Calculated properties

When P on N's site in wurtzite GaN [P63mc] (charge +1, spin 1/2, about C1 symmetry, nucleus: Ga with 3 N at 1.92 to 1.93 Å and 1 P at 2.23 Å, 2.23 Å from the atom with the most spin) is calculated with DFT-HSE06, the quadrupole coupling eQVzz/h of ⁶⁹Ga is 11.6 MHz, the field-gradient asymmetry η is 0.41, the net spin on the atom (in its Voronoi cell) is 0.002 electrons, the net s spin on the atom (in its PAW sphere) is -0.003 electrons, the net p spin on the atom (in its PAW sphere) is -0.003 electrons and the net d spin on the atom (in its PAW sphere) is 0.006 electrons.
We ran DFT-HSE06 on the point defect Ga_Ti in rutile TiO₂ [P4₂/mnm] (charge +1, spin 1, about Cs symmetry, nucleus: Ga with 6 O at 1.93 to 2.02 Å, part of the defect, 2.02 Å from the atom with the most spin) and found that its quadrupole coupling eQVzz/h of ⁶⁹Ga is 6.10 MHz, its field-gradient asymmetry η is 0.31, its net spin on the atom (in its Voronoi cell) is -0.013 electrons, its net s spin on the atom (in its PAW sphere) is -0.007 electrons, its net p spin on the atom (in its PAW sphere) is -0.012 electrons and its net d spin on the atom (in its PAW sphere) is -0.001 electrons.
We ran PBEsol on HSE06 geometries on C on O's site next to Ga on Si's site in alpha-quartz SiO2 [P3221] (charge -1, spin 1, about C1 symmetry, nucleus: Ga with 3 O at 1.81 to 1.82 Å and 1 C at 1.89 Å, part of the defect, 1.89 Å from the atom with the most spin) and found that its quadrupole coupling eQVzz/h of ⁶⁹Ga is -26.9 MHz and its net spin on the atom (in its Voronoi cell) is 0.032 electrons.
When the point defect Cr_Ga in β-Ga₂O₃ [C2/m] (charge +1, spin 1, on the Ga site with 6 O at a mean 2.00 Å, about Cs symmetry, nucleus: Ga with 4 O at 1.82 to 1.89 Å, 3.32 Å from the atom with the most spin, mean of 2 alike) is calculated with r2SCAN on HSE06 geometries, the quadrupole coupling eQVzz/h of ⁶⁹Ga is 22.6 MHz and the net spin on the atom (in its Voronoi cell) is 0.004 electrons.
When the point defect Sb_Ga in indium gallium zinc oxide InGaZnO₄ [P2/m] (Ga and Zn ordered in rows, charge +1, spin 1/2, about Cs symmetry, nucleus: Ga with 4 O at 1.87 to 1.91 Å, 3.28 Å from the atom with the most spin) is calculated with r2SCAN on HSE06 geometries (remark: this charge is never the stable one), the quadrupole coupling eQVzz/h of ⁶⁹Ga is -11.3 MHz and the net spin on the atom (in its Voronoi cell) is 0.005 electrons.